DFT results

formula & symmetry & system & theory & result \\
\hline
Pb2ZnSSe2 & I-4m2 & - & DFT (r2SCAN) & lowest optical phonon at the zone centre (negative if imaginary) -50.53 cm⁻¹ \\
SrAl2NbO6 & R32 & - & DFT (PBEsol) & volume 10.2 Å³/atom \\
Mg₄H₂O₅ & P-3m1 & under uniaxial strain of +0.5% in the [1-100] direction & PBE+D3(BJ) & energy relative to the unstrained cell 0.152 meV/atom; uniaxial stress, positive in tension 1.176 GPa \\
Zn₅S₄Se & I-4m2 & - & DFT (r2SCAN) & lattice constant a 3.851 Å; lattice constant c 27.18 Å; density 4.401 g/cm³; mean distance to the nearest neighbour 2.349 Å; shortest distance from Se to its first shell of neighbours 2.425 Å; longest distance from Se to its first shell of neighbours 2.425 Å \\